formula	system	theory	remark	segregation energy from an interstitial site in bulk Rh (negative if bound) [eV]
N at the Σ9 symmetric tilt grain boundary with [1-10] tilt axis and (221) habit plane in fcc Rh	most energetically favourable interstice, solute density of one atom per 0.87 nm²	r²SCAN	this method missed its lab check	-1.09